| Crystal | Space group | Functional | Remark | Result |
|---|---|---|---|---|
| CaSr4 | R-3m | DFT-HSE06 | - | energy of formation 0.03 eV/atom |
| V₂NiPt₂Pd | Pmm2, orthorhombic | SevenNet-0 (machine-learned potential) | doubtful: it relaxed to a cell whose proportions differ from the given one's by over 8% | shear modulus (Hill average) 47.71 GPa; Young's modulus (Hill average) 133.1 GPa; highest zone-centre vibration of the computed cell 257.7 cm⁻¹; energy of mixing from V2Pt3Pd and V2Ni3Pd in the Pmm2 structure -20.39 meV/atom; Poisson's ratio (Hill average) 0.395; longitudinal speed of sound in a polycrystal 4.563 km/s |